Calculated properties

crystal	space group	system	method	remark	energy relative to the Pmm2 order with 38% unlike pairs [meV/atom]
ordered In0.625Ga0.375As	Pmm2	Pmm2 ordering, 54% unlike pairs	revPBE0	doubtful: it includes the strain energy of another functional's geometry	0.137